Calculated properties

Compound; Symmetry; Case; Theory; Remark; Work function [eV]
intermetallic Sr5Mg; R32; (10-10) slab, d_slab = 4.0 Å; DFT (PBEsol); -; 2.60
Rb2ZnGe; Cmcm; (010) surface, 19.6 Å film; DFT (PBEsol); -; 2.53
Cu2GeSeTe2; Imm2; (100) slab, d_slab = 8.5 Å; vdW-DF-C09; -; 5.02
BaMgZnGa2; I-4m2; (100) surface, 4.5 Å film; v2-sregTM; -; 2.70
Mn2Ga2Se5; P-3m1; sheet, 2 layers; rVV10; not the ground state; 4.24
Mg4AgGa5; P4/mmm; (101) surface, 6.0 Å film; r2SCAN meta-GGA; doubtful: the cells may differ in a second way, such as a distortion that only some of them made, so their differences needn't come from the stated change; 4.06
intermetallic Ca2GaAl2; C2/m; (010) slab, d_slab = 6.7 Å; r2SCAN meta-GGA; -; 3.43
Ti4Ru; R-3m; (11-20) surface, 8.8 Å film; HSE06 hybrid DFT; -; 4.35